First-principles data

Chevrel-phase BaMo$_6$S$_8$, Pd in dilute solid solution / r²SCAN (remark: it replaces Mo) / heat of solution at saturation: 1.18 eV / change of volume: -3.0 Å³ per solute atom
ZrIn$_3$ [#139], Ga in dilute solid solution / r²SCAN (remark: it replaces In) / heat of solution at saturation: 0.09 eV / change of volume: -7.0 Å³ per solute atom
PtGe$_2$ [#58], Ga in dilute solid solution / r²SCAN (remark: it replaces Ge) / heat of solution at saturation: 0.37 eV / change of volume: 0.9 Å³ per solute atom
ZrRhSn [#190], Cu in dilute solid solution / r²SCAN (remark: it replaces Rh) / heat of solution at saturation: 0.16 eV / change of volume: -0.8 Å³ per solute atom